First-principles data

## MgKBO3 (space group P213, no. 198)
DD-r2SCANH results
excess of the least direct gap over the band gap by DD-r2SCANH: 0.15 eV

## trirutile ZnSb2O6
DD-r2SCANH with spin-orbit coupling results
excess of the least direct gap over the band gap by DD-r2SCANH: 0.00 eV

## Ca2Bi10O17 (space group P1)
DD-r2SCANH with spin-orbit coupling results
excess of the least direct gap over the band gap by DD-r2SCANH: 0.05 eV

## Ti3GeO8 (space group C222, no. 21)
DD-r2SCANH with spin-orbit coupling results
excess of the least direct gap over the band gap by DD-r2SCANH: 0.00 eV

## Au4SO4Te (space group P213, no. 198)
DD-r2SCANH with spin-orbit coupling results
excess of the least direct gap over the band gap by DD-r2SCANH: 0.09 eV

## AlZnAsS (space group R3m, no. 160)
DD-r2SCANH with spin-orbit coupling results
excess of the least direct gap over the band gap by DD-r2SCANH: 0.00 eV

## pyrite-type ZnSe2
DD-r2SCANH with spin-orbit coupling results
excess of the least direct gap over the band gap by DD-r2SCANH: 0.23 eV

## InMg2SbN4 (space group Pmn21, no. 31)
DD-r2SCANH with spin-orbit coupling results
excess of the least direct gap over the band gap by DD-r2SCANH: 0.00 eV